crystal; symmetry; case; method; remark; result
the reaction Al(C2H5)F* → Al(C2H5)* + F* on Al/Ni-terminated NiAl(110); -; -; rev-vdW-DF2; "this method missed its lab check; the top lies below the separated reactants or products"; activation energy from the adsorbed reactant 0.72 eV
TiSi2 (titanium disilicide); Fddd; (101)-oriented surface, C54 structure, axes b < a < c, 17.8 Å slab, relaxed in the 1×1 cell, cut between atomic planes 1.03 Å apart, with Si outermost on both sides, for the Ti atom 1.25 Å below the outermost atom; r2SCAN; -; "outward relaxation relative to the bulk-terminated position 0.02 Å; magnitude of the lateral shift from the unrelaxed bulk position 0.07 Å; QTAIM atomic charge 1.22 e; minimum Ti-Si distance 2.559 Å"
ZrO2, tetragonal, S.G. P42/nmc, cation sites 3.12% Zn and 3.12% W; -; stress-free, one quasi-random Zr30ZnWO64 cell; r2SCAN; not checked against measurements; average ion-clamped dielectric constant ε∞ 5.06
an O vacancy holding two H in amorphous In-Ga oxide (In:Ga = 1:1); -; Fermi level at the conduction band minimum, against ½O2 and ½H2; HSE06 (relaxed in HSE06); "a learned potential made the glass; not checked against measurements"; "standard deviation of the defect formation energy across sites (q = +2) 0.33 eV; standard deviation of the defect formation energy across sites (q = 0) 0.23 eV"
t-Hf0.5Zr0.5O2 (112) slab in vacuum (P42/nmc, 8 cation layers); -; indexed on a 3.6 × 3.6 × 5.2 Å cell, Hf and Zr in alternate planes, with 3 × (O replaced by NH) on each face per 37 Å² cell; PBEsol on r2SCAN+rVV10 geometries; "not checked against measurements; rough, as the bare film leaves this phase"; reaction energy relative to the bare film per O replaced by NH, with NH3 consumed and H2O released (negative if favorable) 0.922 eV
gaseous FeOBr⁻; -; quintet, anion of: bromooxoiron; ωB97X-D3(BJ); -; "Hirshfeld atomic charge of Fe 0.10 e; Hirshfeld atomic charge of O -0.64 e; Hirshfeld atomic charge of Br -0.47 e; net Hirshfeld spin population at the Fe site 3.54; net Hirshfeld spin population at the O site 0.37; net Hirshfeld spin population at the Br site 0.08"
silver at the Σ7 (21-30)[0001] symmetric tilt grain boundary in hcp ruthenium; -; substituting on the most compressed Ru site, one solute atom per 0.61 nm²; r2SCAN; this method missed its lab check; segregation energy relative to a substitutional site in bulk Ru (negative = favorable segregation) -0.24 eV
amorphous In-Ga-Zn oxide (In:Ga:Zn = 5:1:6); -; "O atom (neighbours In at 2.11 Å (which has 5 O), In at 2.24 Å (6 O), In at 2.25 Å (5 O), In at 2.26 Å (5 O); 3.46 Å from the defect) at interstitial H (charge -1; as H on metal; nearest metals In at 1.9 Å, In at 2.0 Å, In at 2.2 Å, Zn at 2.9 Å and In at 3.5 Å)"; r2SCAN ΔSCF; "not checked against measurements; a learned potential made the glass; usually not the lowest form at this charge; includes a lasting rearrangement of the glass; without the cell's charged background, about 0.2 eV higher per unit of positive charge"; ΔEB(O 1s) with respect to the pristine-film O average 0.12 eV
a-InGaZnO (In:Ga:Zn = 1:4:1); -; "Ga atom (neighbours O at 1.82, 1.87, 1.88 and 1.88 Å; nearest metal Ga at 2.87 Å; 3.72 Å from the defect) at interstitial H (charge +1; as a hydroxyl; nearest metals In at 2.5 Å, In at 2.7 Å, Ga at 3.0 Å, In at 3.2 Å and In at 3.3 Å)"; HSE06 on r2SCAN geometries; "such values missed their lab check; a learned potential made the glass; the sign means little, as η is near 1"; "quadrupole interaction constant C_Q of the ⁷¹Ga nucleus -11.0 MHz; η (EFG) 0.93"
ZrO2, antipolar o-phase (Pbca), Ge on 3.12% of cation sites, 3.12% of O sites vacant and uncompensated; -; stress-free, one quasi-random Zr31GeO62 cell; r2SCAN+rVV10; -; volume per cation 33.66 Å3
hydroxylated monoclinic ZrO2(-111), with 4.5 bridging OH per nm²; -; reaction O-H* + Hf(NEtMe)4 → O-Hf(NEtMe)3* + HNEtMe (first ligand exchange), 1.33 nm² cell; transition-state theory on ωB97M-V//r2SCAN+rVV10; "r2SCAN+rVV10 missed its lab check on barriers; crowded by its periodic images"; "log10(k/s⁻¹) from the adsorbed state at 100 °C 9.3; log10(k/s⁻¹) from the adsorbed state at 200 °C 10.0; log10(k/s⁻¹) from the adsorbed state at 300 °C 10.5; log10(k/s⁻¹) from the adsorbed state at 400 °C 10.9"
oxygen vacancy in amorphous mixed In–Zn oxide, metal ratio In:Zn = 5:1; -; 174-atom sample no. 6, Fermi level at the conduction band minimum, against ½O2; r2SCAN; "a learned potential made the glass; not checked against measurements"; ΔEf(min) + ΔEm(long-range) for charge state +2 2.55 eV